Simulation summary

AM05 gives Pb2CaSnTe4 (P2/m) an E_f of -0.65 eV atom⁻¹.
GGA-PBEsol predicts that PbCl2-type cadmium fluoride has an E_f of -2.13 eV atom⁻¹. Experiment gives CdF2 (Fm-3m) a formation enthalpy of -164.9 kcal/mol (298 K).
AM05 gives L12 Ni3Ti an E_f of -0.49 eV atom⁻¹. When Ni3Ti (P63/mmc) is measured, the formation enthalpy is -140.3 kJ/mol, or -0.3635 eV/atom.
PET-OMAD-S (machine-learned potential) predicts that Ga5LaRu (P4/mmm) has an E_f of -0.48 eV atom⁻¹.
r²SCAN predicts that CoGeNiZn (I-4m2) has an E_f of -0.10 eV atom⁻¹.
RPA@PBEsol predicts that Co3CrTa2 (R-3m) (remark: doubtful: it includes the strain energy of another functional's geometry) has an E_f of -0.16 eV atom⁻¹.
optB88-vdW gives CN2TaZr2 (I4mm) (remark: doubtful: it includes the strain energy of another functional's geometry) an E_f of -1.41 eV atom⁻¹.
HSE predicts that In3Ru2Ti3 (P-62m) has an E_f of -0.44 eV atom⁻¹.
OFR2 gives AlO6Sc2Y (R-3) an E_f of -3.39 eV atom⁻¹.
TM gives antiperovskite Mg3NP an E_f of -0.78 eV atom⁻¹.
SevenNet-l3i5 (machine-learned potential) predicts that FeAu3 (I4/mmm) has an E_f of 0.13 eV atom⁻¹.
MACE-MPA-0 (machine-learned potential) predicts that Ti2RuAl (Immm) has an E_f of -0.53 eV atom⁻¹.
GGA-PBEsol gives Ge2SiSnTe8 (P-4) an E_f of 0.01 eV atom⁻¹.
TPSS predicts that HfPdCu (P4/nmm) has an E_f of -0.50 eV atom⁻¹.
MACE-MPA-0 (machine-learned potential) gives silver aluminum selenide (AgAlSe2) (P-4m2) an E_f of -0.60 eV atom⁻¹.
GGA-PBEsol predicts that C5NbSi2Ta2 (P3m1) has an E_f of 0.03 eV atom⁻¹.
optB86b-vdW predicts that Hg6S2TeSe3 (P1) (remark: doubtful: it includes the strain energy of another functional's geometry) has an E_f of -0.13 eV atom⁻¹.
RPA@r2SCAN predicts that Cu2MgO4Si (C2/m) has an E_f of -2.06 eV atom⁻¹.
r²SCAN predicts that Au3Pt (C2/m) has an E_f of 0.02 eV atom⁻¹.
r2SCAN+SOC predicts that half-Heusler MgPtSb (F-43m) has an E_f of -0.76 eV atom⁻¹.
r²SCAN predicts that Hf3Sb4ScTi4 (I4mm) has an E_f of -0.65 eV atom⁻¹.
HSE predicts that chromium ditelluride (CrTe2) (Pa-3) (remark: doubtful) has an E_f of -0.37 eV atom⁻¹.
mBEEF gives Hf3NbPd2 (P4mm) an E_f of -0.45 eV atom⁻¹.
PBEsol+D3(BJ) gives Au8F6S (R-3) (remark: doubtful: it includes the strain energy of another functional's geometry) an E_f of -0.28 eV atom⁻¹.
TM gives CInSc2 (R-3m) an E_f of -0.60 eV atom⁻¹.
SCAN predicts that BeCd3STe3 (Cm) (remark: doubtful: it includes the strain energy of another functional's geometry) has an E_f of -0.54 eV atom⁻¹.
r2SCAN-L predicts that Hf2Te6Ti (P-3m1) (remark: doubtful: it includes the strain energy of another functional's geometry) has an E_f of -0.89 eV atom⁻¹.
MACE-MPA-0 (machine-learned potential) predicts that ordered Mg0.75Hg0.25O (Pmm2) has an E_f of -2.06 eV atom⁻¹.
MS2 gives Ba2SnI6 (C2/m) (remark: doubtful: it includes the strain energy of another functional's geometry) an E_f of -1.53 eV atom⁻¹.
r²SCAN gives AgH3Na (I4/mmm) an E_f of 0.01 eV atom⁻¹.
GGA-PBEsol gives As4In2Sr3 (C2/m) an E_f of -0.80 eV atom⁻¹.
GGA-PBEsol gives Ta2CuCS2 (P3m1) an E_f of -0.79 eV atom⁻¹.